First-principles data

Crystal  Space group  Theory  Result
LaCu2In2  C2/m  r²SCAN  elastic constant (C44) 52.1 GPa; elastic constant (C55) 36.3 GPa; elastic constant (C66) 8.0 GPa; elastic constant (C15) -6.2 GPa; elastic constant (C25) 8.2 GPa; elastic constant (C35) -18.3 GPa
thortveitite-type indium pyrosilicate  -  r²SCAN  elastic constant (C44) 95.6 GPa; elastic constant (C55) 79.1 GPa; elastic constant (C66) 52.9 GPa; elastic constant (C15) 5.7 GPa; elastic constant (C25) 30.0 GPa; elastic constant (C35) 12.5 GPa
trigonal silver nickel iron fluoride (AgNiFeF$_6$)  No. 163  r²SCAN+U  elastic constant (C11) 113 GPa; elastic constant (C12) 66.7 GPa; elastic constant (C13) 41.7 GPa; elastic constant (C33) 48.4 GPa; elastic constant (C44) 15.3 GPa; elastic constant (C15) 5.5 GPa
triclinic GeSe$_3$Ti  No. 2  r²SCAN+rVV10  elastic constant (C45) -0.5 GPa; elastic constant (C46) -5.3 GPa; elastic constant (C56) 0.6 GPa
rhombohedral bismuth gallium oxide (BiGaO$_3$)  No. 148  r²SCAN+rVV10  elastic constant (C11) 195 GPa; elastic constant (C12) 74.4 GPa; elastic constant (C13) 28.2 GPa; elastic constant (C33) 26.9 GPa; elastic constant (C44) 26.2 GPa; elastic constant (C14) 7.2 GPa
triclinic Al$_2$Ca$_4$MgO$_{14}$Si$_3$  No. 1  r²SCAN  elastic constant (C24) -1.7 GPa; elastic constant (C25) 2.8 GPa; elastic constant (C26) -4.2 GPa; elastic constant (C34) -1.2 GPa; elastic constant (C35) 3.8 GPa; elastic constant (C36) -0.4 GPa
orthorhombic lanthanum scandium sulfide (LaScS$_3$)  No. 62  r²SCAN  elastic constant (C11) 147 GPa; elastic constant (C12) 55.0 GPa; elastic constant (C13) 64.3 GPa; elastic constant (C22) 133 GPa; elastic constant (C23) 49.4 GPa; elastic constant (C33) 105 GPa
cubic barium scandium iridium oxide (Ba$_2$ScIrO$_6$)  No. 225  r²SCAN  elastic constant (C11) 298 GPa; elastic constant (C12) 97.1 GPa; elastic constant (C44) 87.7 GPa
tetragonal Ba$_2$MgCu$_3$Sn$_4$ intermetallic  No. 115  r²SCAN  elastic constant (C11) 92.3 GPa; elastic constant (C12) 32.8 GPa; elastic constant (C13) 42.2 GPa; elastic constant (C33) 83.2 GPa; elastic constant (C44) 38.2 GPa; elastic constant (C66) 31.8 GPa
tetragonal YTa$_2$Fe$_2$ intermetallic  No. 139  r²SCAN  elastic constant (C11) 196 GPa; elastic constant (C12) 121 GPa; elastic constant (C13) 84.9 GPa; elastic constant (C33) 154 GPa; elastic constant (C44) 49.2 GPa; elastic constant (C66) 96.6 GPa
orthorhombic thorium chromium boride (ThCr$_2$B$_6$)  No. 71  r²SCAN  elastic constant (C11) 493 GPa; elastic constant (C12) 126 GPa; elastic constant (C13) 99.8 GPa; elastic constant (C22) 486 GPa; elastic constant (C23) 148 GPa; elastic constant (C33) 568 GPa
triclinic C$_{13}$H$_{10}$BrNO  No. 2  r²SCAN+rVV10  elastic constant (C11) 25.4 GPa; elastic constant (C12) 12.3 GPa; elastic constant (C13) 6.2 GPa; elastic constant (C22) 15.9 GPa; elastic constant (C23) 5.4 GPa; elastic constant (C33) 40.3 GPa